crystal	symmetry	system	method	remark	result
zinc-blende BAs	-	vanadium diffusing interstitially, q=+1, unpaired electrons: 2	CCSD(T) embedded in RPA+	The program warned of embedding_open_shell_cut; this method missed its lab check	ΔE_m for three-dimensional migration 2.64 eV
bulk 2H-WS2	-	Na diffusing interstitially, q=+1	hybrid DFT (HSE06)	r2SCAN's barrier changed by -0.16 eV from the smaller supercell to the larger, so it may not be converged in the cell's size	energy barrier for migration within the (0 0 1) plane 1.16 eV
SrTiO3	I4/mcm	C migration by the interstitial mechanism, tetragonal, charge +4	hybrid DFT (HSE06)	-	ΔE_m for 3D migration 2.17 eV
GaN	-	Ga-vacancy-assisted migration of Ga-site In, q=-3	DFT (r2SCAN)	-	energy barrier for migration within the (0 0 1) plane 2.13 eV; highest saddle-point energy for solute jumps 1.34 eV; three-dimensional diffusion barrier (upper limit) 2.28 eV
TiZrBa2O6	Fm-3m	O diffusion via vacancies, ion charge: -2, path: the easiest	r2SCAN on a learned potential's paths	-	migration energy 0.69 eV
Sc2O3	Ia-3	C migration by the interstitial mechanism, bixbyite, charge +4	hybrid DFT (HSE06)	-	ΔE_m for 3D migration 1.98 eV
rutile GeO2	-	Sn diffusing interstitially, q=+4	hybrid DFT (HSE06)	-	E_m along [0 1 0] 2.33 eV
LiTaO3	R3c	Sn migration by the interstitial mechanism, rhombohedral, charge +2	hybrid DFT (HSE06)	-	ΔE_m for 3D migration 3.85 eV
LiVSi2O6	C2/c	Li migration by the interstitial mechanism, charge: 1, path: the easiest	r2SCAN+U on a learned potential's paths	-	migration energy 0.54 eV
Ca5B3O9F	Cm	F diffusing interstitially, ion charge: -1, path: the easiest	HSE06 on a learned potential's paths	-	migration energy 0.05 eV
θ-Al2O3	-	Al-vacancy-assisted migration of Al-site Si, q=-2	hybrid DFT (HSE06)	-	E_m along [0 1 0] 3.54 eV; highest saddle-point energy for solute jumps 3.54 eV
CdTe	-	Zr diffusing interstitially, q=+4	RPA+ on HSE06's orbitals	this method missed its lab check	ΔE_m for three-dimensional migration 1.62 eV
AlAs	-	K diffusing interstitially, q=+1	RPA+ on HSE06's orbitals	-	ΔE_m for three-dimensional migration 1.30 eV
bulk 2H-WSe2	-	Be diffusing interstitially, q=+2	hybrid DFT (HSE06)	-	energy barrier for migration within the (0 0 1) plane 0.80 eV
MgO	-	Mg-vacancy-assisted migration of Mg-site Cu, q=-2, unpaired electrons: 1	hybrid DFT (HSE06)	The lowest form has the vacancy as far from the guest as the definition allows, so they may repel, and be kept together only by the definition	ΔE_m for 3D migration 2.03 eV; highest saddle-point energy for solute jumps 1.11 eV
polar orthorhombic HfO2	-	Sn diffusing interstitially, q=0	DFT (r2SCAN)	this method missed its lab check	E_m along [1 0 0] 1.44 eV
rutile SnO2	-	F diffusing interstitially, q=-1	hybrid DFT (HSE06)	this method missed its lab check	E_m along [0 0 1] 0.07 eV
ZnBa2Sb2	Ibam	Zn diffusing interstitially, ion charge: 2, path: the easiest	HSE06 on a learned potential's paths	-	migration energy 0.88 eV
TaFeSr2O6	P21/c	O diffusion via vacancies, ion charge: -2, path: the easiest	HSE06 on a learned potential's paths	-	migration energy 0.78 eV
HfSc5N5	C2/m	N diffusion via vacancies, path: the easiest	r2SCAN on a learned potential's paths	-	migration energy 3.85 eV
ceria (CeO2)	Fm-3m	O migration by the vacancy mechanism, charge: -2, path: the easiest	r2SCAN on a learned potential's paths	-	migration energy 0.58 eV
Y2O3	-	C migration by the interstitial mechanism, bixbyite, charge +4	CCSD(T) embedded in RPA+	this method missed its lab check	ΔE_m for three-dimensional migration 2.11 eV
zinc-blende BN	-	Ge diffusing interstitially, q=0	RPA+ on r2SCAN's orbitals	this method missed its lab check	ΔE_m for three-dimensional migration 6.15 eV
ZrO2	-	Co migration by the interstitial mechanism, monoclinic, charge +2, unpaired electrons: 1	DFT (r2SCAN)	If the spin changes on the way, to 3 unpaired electrons, the barrier in r2SCAN could be as low as 2.90 eV; If the spin changes on the way, to 3 unpaired electrons, the barrier in HSE06 could be as low as 2.59 eV; this method missed its lab check	E_m along [1 0 1] 3.29 eV